{"formula": "beta-Si3N4", "sg": "P63/m", "case": "C on Si's site next to a vacancy of N, charge -2, spin 1/2, on the N site with 3 Si at a mean 1.74 Å, about C1 symmetry, nucleus: N with 1 C at 1.47 Å and 2 Si at 1.74 to 1.76 Å, 1.47 Å from the atom with the most spin", "xc": "DD-PBE0 on HSE06 geometries", "¹⁴N isotropic hyperfine coupling constant [MHz]": -3.39, "dipolar hyperfine coupling T of ¹⁴N (A∥ = A_iso + 2T) [MHz]": 2.89, "e²Qq/h (¹⁴N) [MHz]": -3.18, "spin density integrated over the atom's Voronoi cell [electrons]": 0.058}
{"formula": "wurtzite AlN", "sg": "P63mc", "case": "P on N's site, charge +1, spin 1/2, about C3v symmetry, nucleus: N with 4 Al at 1.85 to 1.91 Å, 3.11 Å from the atom with the most spin, mean of 3 alike", "xc": "PBEsol on HSE06 geometries", "¹⁴N isotropic hyperfine coupling constant [MHz]": 4.94, "dipolar hyperfine coupling T of ¹⁴N (A∥ = A_iso + 2T) [MHz]": 3.62, "e²Qq/h (¹⁴N) [MHz]": -0.23, "spin density integrated over the atom's Voronoi cell [electrons]": 0.070}
{"formula": "alpha-GaN", "case": "pair made of the Ga vacancy and F at an interstitial site, charge -1, spin 1/2, about C1 symmetry, nucleus: N with 4 Ga at 1.94 to 1.96 Å, 2.92 Å from the atom with the most spin", "xc": "HSE06", "¹⁴N isotropic hyperfine coupling constant [MHz]": 5.82, "dipolar hyperfine coupling T of ¹⁴N (A∥ = A_iso + 2T) [MHz]": 2.10, "e²Qq/h (¹⁴N) [MHz]": -0.10, "quadrupolar asymmetry parameter ηQ": 0.85, "spin density integrated over the atom's Voronoi cell [electrons]": 0.037, "l = 0 projected spin population in the atom's PAW sphere [electrons]": 0.003}
{"formula": "sinoite (Si2N2O)", "case": "O vacancy, charge -1, spin 1/2, about C1 symmetry, nucleus: N with 3 Si at 1.71 to 1.83 Å, 3.52 Å from the atom with the most spin", "xc": "r²SCAN on HSE06 geometries", "remark": "in a test radical the isotropic part was over 25% off the all-electron value", "¹⁴N isotropic hyperfine coupling constant [MHz]": 32.6, "dipolar hyperfine coupling T of ¹⁴N (A∥ = A_iso + 2T) [MHz]": 1.40}
{"formula": "hexagonal BN", "case": "pair made of the B vacancy and H at an interstitial site, at the measured lattice, charge -1, spin 1/2, about C2v symmetry, nucleus: N with 2 B at 1.39 to 1.41 Å, with the most spin, mean of 2 alike", "xc": "PBEsol on HSE06 geometries", "¹⁴N isotropic hyperfine coupling constant [MHz]": 67.6, "dipolar hyperfine coupling T of ¹⁴N (A∥ = A_iso + 2T) [MHz]": 20.3, "e²Qq/h (¹⁴N) [MHz]": 0.83, "spin density integrated over the atom's Voronoi cell [electrons]": 0.403}